KB4CN3 (P-6m2)
functional: r2SCAN
bulk modulus: 94 GPa

Sc2TeSe2 (Fdd2)
functional: r2SCAN+rVV10
bulk modulus: 50 GPa

Sn4CuS8 (F-43m)
functional: r2SCAN
bulk modulus: 58 GPa

NiLuAs (F-43m)
functional: r2SCAN
bulk modulus: 117 GPa

Sc6Ru6Ga17 (Fm-3m)
functional: r2SCAN
bulk modulus: 111 GPa

SnFe6K6Si17O48 (P1)
functional: r2SCAN+U
bulk modulus: 54 GPa

HfIn2O5 (Pnma)
functional: r2SCAN
bulk modulus: 161 GPa

titanium nitride fluoride (TiNF) (P4/mmm)
functional: r2SCAN+rVV10
bulk modulus: 226 GPa

Ni2MgO4 (I4_1/amd)
functional: r2SCAN+U
bulk modulus: 168 GPa

Tm2Ge2O7 (Fd-3m)
functional: r2SCAN
bulk modulus: 227 GPa

Ba24IrO24B8P7 (Cm)
functional: r2SCAN
bulk modulus: 43 GPa

Zn2Cd3Mg3S8 (R3m)
functional: r2SCAN+rVV10
bulk modulus: 66 GPa